Computed values

* MgNiFeRuO6 in R3: r²SCAN+U maximum local moment m_max 3.92 Bohr magnetons, volume magnetization μ_0M 0.68 T, energy of the lowest non-ferromagnetic order relative to the ferromagnetic state -119 meV per magnetic atom
* Fe2Ga2Ge3 in Pnma: DFT (r2SCAN) maximum local moment m_max 1.89 Bohr magnetons, volume magnetization μ_0M 0.00 T, magnitude of the spin polarisation of the Fermi-level density of states 0.00 %, energy of the lowest non-ferromagnetic order relative to the ferromagnetic state -81 meV per magnetic atom
* LaBiRuO5 in Pbcn: r²SCAN+rVV10 (remark: the magnetic order is undecided) maximum local moment m_max 1.07 Bohr magnetons, volume magnetization μ_0M 0.22 T, magnitude of the spin polarisation of the Fermi-level density of states 100 %, energy of the lowest non-ferromagnetic order relative to the ferromagnetic state 0.0 meV per magnetic atom
* Co4Rh in I4/m: DFT (r2SCAN) maximum local moment m_max 2.05 Bohr magnetons, volume magnetization μ_0M 1.72 T, magnitude of the spin polarisation of the Fermi-level density of states 63 %, energy of the lowest non-ferromagnetic order relative to the ferromagnetic state 241 meV per magnetic atom
* MgCrC2O6 in P-1: r²SCAN+U+rVV10 maximum local moment m_max 2.41 Bohr magnetons, volume magnetization μ_0M 0.00 T, energy of the lowest non-ferromagnetic order relative to the ferromagnetic state -1.2 meV per magnetic atom
* CuInO(AsO4) in Pnnm: r²SCAN+rVV10 maximum local moment m_max 0.66 Bohr magnetons, volume magnetization μ_0M 0.00 T, energy of the lowest non-ferromagnetic order relative to the ferromagnetic state -29 meV per magnetic atom
* Mn3Co2Ge5 in P21/m: DFT (r2SCAN) (remark: the magnetic order is undecided) maximum local moment m_max 3.80 Bohr magnetons, volume magnetization μ_0M 0.66 T, magnitude of the spin polarisation of the Fermi-level density of states 15 %, energy of the lowest non-ferromagnetic order relative to the ferromagnetic state -11 meV per magnetic atom
* Bi2IrO5 in P2_1/c: r²SCAN+rVV10 maximum local moment m_max 0.31 Bohr magnetons, volume magnetization μ_0M 0.00 T, magnitude of the spin polarisation of the Fermi-level density of states 0.00 %, energy of the lowest non-ferromagnetic order relative to the ferromagnetic state -9 meV per magnetic atom
* zinc-blende cobalt monoselenide: r²SCAN+rVV10 maximum local moment m_max 2.21 Bohr magnetons, volume magnetization μ_0M 0.00 T, energy of the lowest non-ferromagnetic order relative to the ferromagnetic state -204.7 meV per magnetic atom
* NaNi3O6 in Cmcm: r²SCAN+U+rVV10 (remark: the magnetic order is undecided) maximum local moment m_max 0.92 Bohr magnetons, volume magnetization μ_0M 0.00 T, energy of the lowest non-ferromagnetic order relative to the ferromagnetic state 0.0 meV per magnetic atom
* Ti4NbAl in P3m1: DFT (r2SCAN) maximum local moment m_max 0.60 Bohr magnetons, volume magnetization μ_0M 0.00 T, magnitude of the spin polarisation of the Fermi-level density of states 9 %, energy of the lowest non-ferromagnetic order relative to the ferromagnetic state -6 meV per magnetic atom
* FeTe2 in C2/m: DFT (r2SCAN) maximum local moment m_max 2.49 Bohr magnetons, volume magnetization μ_0M 0.00 T, magnitude of the spin polarisation of the Fermi-level density of states 0.00 %, energy of the lowest non-ferromagnetic order relative to the ferromagnetic state -31.8 meV per magnetic atom
* MoMn3AlAs4 in Cm: r²SCAN+rVV10 maximum local moment m_max 3.51 Bohr magnetons, volume magnetization μ_0M 0.00 T, magnitude of the spin polarisation of the Fermi-level density of states 0.00 %, energy of the lowest non-ferromagnetic order relative to the ferromagnetic state -65 meV per magnetic atom
* LiCu4Mg27O32 in Pm-3m: r²SCAN+U+rVV10 maximum local moment m_max 0.87 Bohr magnetons, volume magnetization μ_0M 0.10 T, energy of the lowest non-ferromagnetic order relative to the ferromagnetic state 3.5 meV per magnetic atom
* V2NiCu in Pm: DFT (r2SCAN) maximum local moment m_max 0.89 Bohr magnetons, volume magnetization μ_0M 0.02 T, magnitude of the spin polarisation of the Fermi-level density of states 4 %
* FeIn2Se3S in P1: r²SCAN+rVV10 maximum local moment m_max 2.91 Bohr magnetons, volume magnetization μ_0M 0.00 T, energy of the lowest non-ferromagnetic order relative to the ferromagnetic state -360 meV per magnetic atom
* Fe2PdS4 in Cmmm: r²SCAN+rVV10 maximum local moment m_max 3.52 Bohr magnetons, volume magnetization μ_0M 0.09 T, magnitude of the spin polarisation of the Fermi-level density of states 5 %
* MnFeScRhO6 in P3m1: r²SCAN+U maximum local moment m_max 3.78 Bohr magnetons, volume magnetization μ_0M 0.00 T, energy of the lowest non-ferromagnetic order relative to the ferromagnetic state -134 meV per magnetic atom
* SrTi2H6 in P63/mmc: DFT (r2SCAN) maximum local moment m_max 0.84 Bohr magnetons, volume magnetization μ_0M 0.00 T, magnitude of the spin polarisation of the Fermi-level density of states 0.00 %
* K2Mn(CO3)2(O2) in P-1: r²SCAN+U maximum local moment m_max 2.62 Bohr magnetons, volume magnetization μ_0M 0.00 T, energy of the lowest non-ferromagnetic order relative to the ferromagnetic state -21.1 meV per magnetic atom
* Cs2Fe2HfO3(PO4)2 in P321: hybrid DFT (HSE06) maximum local moment m_max 3.65 Bohr magnetons, volume magnetization μ_0M 0.00 T, energy of the lowest non-ferromagnetic order relative to the ferromagnetic state -333 meV per magnetic atom
* SrLa2MnAl2O9 in I4/mmm: hybrid DFT (HSE06) maximum local moment m_max 2.53 Bohr magnetons, volume magnetization μ_0M 0.00 T, energy of the lowest non-ferromagnetic order relative to the ferromagnetic state -25 meV per magnetic atom
* NaLaFeO4 in P4/nmm: r²SCAN+U (remark: the magnetic order is undecided) maximum local moment m_max 3.23 Bohr magnetons, volume magnetization μ_0M 0.52 T, magnitude of the spin polarisation of the Fermi-level density of states 100 %, energy of the lowest non-ferromagnetic order relative to the ferromagnetic state 2 meV per magnetic atom
* AgV2O5 in Pnma: r²SCAN+U (remark: the magnetic order is undecided) maximum local moment m_max 0.63 Bohr magnetons, volume magnetization μ_0M 0.11 T, energy of the lowest non-ferromagnetic order relative to the ferromagnetic state -1 meV per magnetic atom